Simulation summary

WAl4 (I4/m) | LDA | near-Fermi-level density of states (DOS, window half-width ≈ 0.2 eV) 0.505 states/eV per atom
Ag2In2GaSn3 (C222), +2% biaxial strain in the (100) plane | LDA (remark: doubtful) | near-Fermi-level density of states (DOS, window half-width ≈ 0.2 eV) 0.340 states/eV per atom
Ni2Te (Cmcm), constrained to the Ni2Se lattice | r²SCAN+rVV10 | near-Fermi-level density of states (DOS, window half-width ≈ 0.2 eV) 0.938 states/eV per atom
D019 MoIr3, -1.5% biaxial strain in (0001), no Poisson relaxation | r2SCAN (remark: doubtful: the average over energy may be far from the value at the Fermi level itself, and can even change the other way) | near-Fermi-level density of states (DOS, window half-width ≈ 0.2 eV) 0.549 states/eV per atom